DFT results

compound	space group	method	result
orthorhombic Ba2SrO3	#70	DFT (r2SCAN)	electron effective mass along the b axis 0.52 m_e; effective mass of electrons along the crystallographic a axis 0.53 m_e; conduction-band effective mass along c 0.54 m_e
hexagonal Gd3ZnAlS7	#173	DFT (r2SCAN)	conduction-band effective mass parallel to the ab plane 44 m_e; conduction-band effective mass along c 17 m_e
tetragonal Rb2PtBr4	#139	r²SCAN+rVV10	conduction-band effective mass parallel to the ab plane 0.56 m_e
triclinic C16H11OCl	#1	r²SCAN+rVV10	effective mass of electrons along the crystallographic a axis 3.3 m_e
monoclinic Li4CuNpO6	#5	DFT (r2SCAN)	effective mass of electrons along the crystallographic a axis 3.9 m_e; electron effective mass along the b axis 39 m_e
KNbH2Cl8	P-1	r²SCAN+rVV10	electron effective mass along the b axis 3.7 m_e; conduction-band effective mass at 22° from the a axis 7.2 m_e; electron effective mass at 20° from the normal to the ab plane 10 m_e
C14H18Cl2N2Pd	P-1	r²SCAN+rVV10	effective electron mass at 7° to the [111] direction 5.7 m_e; electron effective mass at 19° from the b axis 12 m_e
orthorhombic La3O2F5	#62	DFT (r2SCAN)	effective mass of electrons along the crystallographic a axis 24 m_e
monoclinic C14H9Cu2N5S2	#4	r²SCAN+rVV10	electron effective mass along the b axis 1.9 m_e; effective mass of electrons along the crystallographic a axis 6.9 m_e; effective mass of electrons along the ab-plane normal 38 m_e
triclinic C6H12N5NaO5	#2	r²SCAN+rVV10	electron effective mass at 12° from the normal to the bc plane 4.2 m_e; effective electron mass at 27° to the [01−1] direction 26 m_e; effective electron mass at 10° to the [011] direction 34 m_e
orthorhombic EuYAgTe3	#63	r²SCAN+rVV10	effective mass of electrons along the crystallographic a axis 0.39 m_e; conduction-band effective mass along c 1.1 m_e; electron effective mass along the b axis 1.7 m_e
TlBi2Cl7	P-1	r²SCAN+rVV10	effective electron mass at 20° to the [1−1−1] direction 0.71 m_e; effective electron mass at 21° to the [110] direction 1.6 m_e; effective electron mass at 15° to the [1−11] direction 4.9 m_e
monoclinic Na2ErYTe4	#10	r²SCAN+rVV10	conduction-band effective mass at 3° from the a axis 0.42 m_e; electron effective mass along the b axis 0.43 m_e; electron effective mass at 3° from the normal to the ab plane 0.67 m_e
monoclinic RbGeH3	#11	DFT (r2SCAN)	electron effective mass at 4° from the normal to the bc plane 0.41 m_e; electron effective mass along the b axis 0.65 m_e; me* at 4° from c 1.4 m_e
monoclinic Ti2CoRhSb2	#6	DFT (r2SCAN)	conduction-band effective mass at 2° from the a axis 1.7 m_e; electron effective mass along the b axis 2.2 m_e; electron effective mass at 2° from the normal to the ab plane 8.3 m_e
orthorhombic Sr2(AsO4)Br	#57	DFT (r2SCAN)	effective mass of electrons along the crystallographic a axis 0.42 m_e; conduction-band effective mass along c 0.42 m_e; electron effective mass along the b axis 0.45 m_e
hexagonal Ho3CuSnS7	#173	DFT (r2SCAN)	conduction-band effective mass parallel to the ab plane 1.4 m_e; conduction-band effective mass along c 0.36 m_e
monoclinic C22H12Cl2	#14	r²SCAN+rVV10	electron effective mass along the b axis 0.84 m_e; electron effective mass at 17° from the normal to the bc plane 18 m_e
Sr2SmCu2GaO7	Ima2	DFT (r2SCAN)	conduction-band effective mass along c 0.68 m_e; electron effective mass along the b axis 0.68 m_e; effective mass of electrons along the crystallographic a axis 37 m_e
SrBiCoRuO6	Pc	r²SCAN+U	electron effective mass at 18° from the normal to the ab plane 2.3 m_e; conduction-band effective mass at 18° from the a axis 5.6 m_e; electron effective mass along the b axis 7.4 m_e
orthorhombic AgPO3	#62	DFT (r2SCAN)	electron effective mass along the b axis 0.39 m_e; effective mass of electrons along the crystallographic a axis 0.77 m_e; conduction-band effective mass along c 0.83 m_e
Ruddlesden-Popper Sr2HfO4	I4/mmm	DFT (r2SCAN)	conduction-band effective mass parallel to the ab plane 0.36 m_e; conduction-band effective mass along c 23 m_e
monoclinic NiSbO2Cl	#11	r²SCAN+U+rVV10	conduction-band effective mass at 22° from the a axis 4.5 m_e; effective electron mass at 12° to the [10−1] direction 10 m_e; electron effective mass along the b axis 22 m_e
monoclinic KCaBeBr5	#15	r²SCAN+rVV10	electron effective mass along the b axis 0.41 m_e; electron effective mass at 14° from the normal to the ab plane 0.47 m_e; conduction-band effective mass at 14° from the a axis 0.51 m_e